DFT results

CsSrAsS4 (Pnma) by r2SCAN+rVV10 → magnetic moment 0.00 μB/atom
zinc phosphorus triselenide (#148) by rev-vdW-DF2 → crystallographic density D_x 4.84 g/cm³, energy above the lowest-energy combination of other phases 13 meV atom⁻¹
YZn2Ga6P8 (R-3m) by r²SCAN → calculated energy gap 0.00 eV
ScNbB₄ (#71) by r²SCAN → ρ(300 K) for 8 nm × 8 nm wire from r2SCAN 31.3 μΩ cm